Computed values

When the (010) surface of WRu6Al5 (Cmmm) (19.0 Å film) is calculated with r2SCAN, the electron work function is 4.67 eV.

We ran r2SCAN on a (001) surface slab of NiPt (thickness t ≈ 8 Å) (remark: doubtful) and found that its electron work function is 5.32 eV.

We ran PBEsol on the (10-11) surface of MgNi6Ge6 (P6/mmm) (3.8 Å film) and found that its electron work function is 4.61 eV.

When the (1 1 0) surface plane of orthorhombic PtNiCu3 (Imm2) (t_film = 8.4 Å) is calculated with PBEsol, the electron work function is 5.23 eV.

We ran AM05 on the (11-20) surface plane of hexagonal FeCoPt (P-6m2) (t_film = 4.1 Å) and found that its electron work function is 4.64 eV.

When a (001) film of TaNb11 (about 15 Å thick, with Ti for the outermost Nb) is calculated with PBEsol, the electron work function is 3.39 eV.

When the (0 1 0) surface plane of monoclinic CuGe2P3 (Cc) (t_film = 5.7 Å) is calculated with GAM (remark: doubtful), the electron work function is 4.99 eV.

When the (1 1 0) surface plane of orthorhombic RhPtPd2Ga2 (Pmc2_1) (t_film = 10.8 Å) is calculated with SG4, the electron work function is 4.65 eV.

We ran HISS on the (11-20) surface plane of rhombohedral YNi4GaAl2 (R-3m) (t_film = 6.0 Å) and found that its electron work function is 4.49 eV.

We ran r²SCAN+rVV10 on the (11-20) surface of V3Cr4 (R3m) (10.1 Å film) and found that its electron work function is 4.91 eV.

We ran GAM on the (100) surface of BaCu2Si (Pmmn) (6.2 Å film) and found that its electron work function is 3.00 eV.

When the (11-20) surface plane of trigonal TiMo2 (P-3m1) (t_film = 8.8 Å) is calculated with HSE03, the electron work function is 4.44 eV.